We ran transition-state theory on rev-vdW-DF2//r2SCAN+rVV10 on the reaction [C5H9O2]* + Mo(CO)6 → [C5H9O2]Mo(CO)5* + CO at a full inhibitor layer of pivalic acid (bound by tBuCOOH → C5H9O2* + ½ H2; 3.9 per nm²) on clean (100)-oriented TiN surface (cell footprint 1.78 nm², gas pressure set to 10 Pa) (remark: not checked against measurements; from a constrained structure, not a true saddle; the reference layer relaxed to a lower form; with estimated vibrations) and found that its log10 γ (γ = reaction probability per collision) at 250 °C is -58.9.